DFT results

Task: estimate the LDA on r²SCAN+rVV10 geometries result for a free-standing (101) slab of tetragonal (P42/nmc) HfO2 with 2 cation layers (4 adsorbed H2O per face per 45 Å² surface unit cell, indices based on a 3.6 × 3.6 × 5.2 Å unit cell) (remark: not checked against measurements; it may have no barrier to the lower form; sensitive to the arrangement of H; only metastable).
Answer: magnitude of the difference between its faces' vacuum levels 0.00 eV

Q: What does r²SCAN on r²SCAN+rVV10 geometries give for a free-standing (100) film of 6 cation layers cut from polar orthorhombic (Pca21) ZrO2 (polar axis c, with 1 HCl taken up on each face per 26 Å² cell) (remark: not checked against measurements; sensitive to the arrangement of H)?
A: The magnitude of the difference between its faces' vacuum levels is 0.00 eV.